Calculated properties

Task: estimate the rVV10 result for the Zn_Cd defect in CdAt2 (#12) (on 1 of 12 sublattice sites).
Answer: theoretical widest band gap in the vicinity of the Fermi level 0.929 eV and theoretical energy of the lowest unoccupied state relative to the highest occupied state 0.929 eV

Task: estimate the HSE result for Se substituting for Sb in Cs2LiSb (Cmcm) (1 in 8).
Answer: theoretical widest band gap in the vicinity of the Fermi level 1.218 eV and theoretical energy of the lowest unoccupied state relative to the highest occupied state 0.000 eV

Task: estimate the HSE result for the Au_Pb defect in rock salt PbS (on 1 of 16 sublattice sites).
Answer: theoretical widest band gap in the vicinity of the Fermi level 0.758 eV and theoretical energy of the lowest unoccupied state relative to the highest occupied state 0.000 eV
Experiment gives undoped PbS (Fm-3m) a band gap of 0.41 eV (direct).

Task: estimate the B3LYP result for Ga2Al4P3As3 (#6).
Answer: theoretical widest band gap in the vicinity of the Fermi level 2.620 eV and theoretical energy of the lowest unoccupied state relative to the highest occupied state 2.620 eV

Task: estimate the HSEsol result for the Gd_Y defect (site 2 of 2) in cubic Y2O3 (on 1 of 16 sublattice sites).
Answer: theoretical widest band gap in the vicinity of the Fermi level 5.566 eV, theoretical energy of the lowest unoccupied state relative to the highest occupied state 5.566 eV, net magnetic moment of the simulation cell (spin only) 7 Bohr magnetons and maximum spin magnetic moment on a single atom 6.919 Bohr magnetons
Measurements on undoped Y2O3 (Ia-3) find a band gap of 5.6 eV (approximate).

Q: What does HISS give for the Sn_Cd defect in CdCN2 (#166) (on 1 of 8 sublattice sites)?
A: The theoretical widest band gap in the vicinity of the Fermi level is 3.096 eV and the theoretical energy of the lowest unoccupied state relative to the highest occupied state is 3.096 eV.

Task: estimate the HSE result for Rh substituting for Pt (site 2 of 2) in SnPt4S10 (P-1) (1 in 8).
Answer: theoretical widest band gap in the vicinity of the Fermi level 1.202 eV and theoretical energy of the lowest unoccupied state relative to the highest occupied state 0.000 eV

Task: estimate the HISS result for Sr2MnZnO2S2 (Cm).
Answer: theoretical widest band gap in the vicinity of the Fermi level 3.839 eV, theoretical energy of the lowest unoccupied state relative to the highest occupied state 3.839 eV and maximum spin magnetic moment on a single atom 4.109 Bohr magnetons

Task: estimate the HSE result for the neutral H_i defect in Fr2LuAgBr6 (#225) (30 atoms per supercell).
Answer: theoretical widest band gap in the vicinity of the Fermi level 3.587 eV, theoretical energy of the lowest unoccupied state relative to the highest occupied state 3.587 eV, net magnetic moment of the simulation cell (spin only) 1 Bohr magnetons and maximum spin magnetic moment on a single atom 0.814 Bohr magnetons

Q: What does GGA-PBEsol give for the neutral F_i defect in RbMgIrCl6 (#149) (27 atoms per supercell)?
A: The theoretical widest band gap in the vicinity of the Fermi level is 2.062 eV and the theoretical energy of the lowest unoccupied state relative to the highest occupied state is 0.000 eV.

Q: What does HSE give for Ga3P2As (#156)?
A: The theoretical widest band gap in the vicinity of the Fermi level is 1.765 eV and the theoretical energy of the lowest unoccupied state relative to the highest occupied state is 1.765 eV.

Task: estimate the HSE result for the In_Mg defect (site 3 of 4) in Mg7NiO8 (#123) (on 1 of 28 sublattice sites).
Answer: theoretical widest band gap in the vicinity of the Fermi level 2.434 eV, theoretical energy of the lowest unoccupied state relative to the highest occupied state 0.000 eV, net magnetic moment of the simulation cell (spin only) 7 Bohr magnetons and maximum spin magnetic moment on a single atom 1.529 Bohr magnetons

Task: estimate the HSE result for a neutral Ru vacancy in Ba2RuN2 (I4/mmm) (25-atom cell).
Answer: theoretical widest band gap in the vicinity of the Fermi level 1.117 eV and theoretical energy of the lowest unoccupied state relative to the highest occupied state 0.000 eV

Task: estimate the HSE result for Cs2LiBiCl6 (#225).
Answer: theoretical widest band gap in the vicinity of the Fermi level 4.559 eV and theoretical energy of the lowest unoccupied state relative to the highest occupied state 4.559 eV

Q: What does MN12-SX give for the Se_Te defect (next to 3 Cd and 1 Zn) in Cd5ZnTe6 (#23) (on 1 of 12 sublattice sites)?
A: The theoretical widest band gap in the vicinity of the Fermi level is 1.091 eV and the theoretical energy of the lowest unoccupied state relative to the highest occupied state is 1.091 eV.

Task: estimate the GFN1-xTB (tight binding) result for Bi substituting for Ge (site 2 of 4) in SnSi7Ge8 (C2) (1 in 24).
Answer: theoretical widest band gap in the vicinity of the Fermi level 0.230 eV and theoretical energy of the lowest unoccupied state relative to the highest occupied state 0.000 eV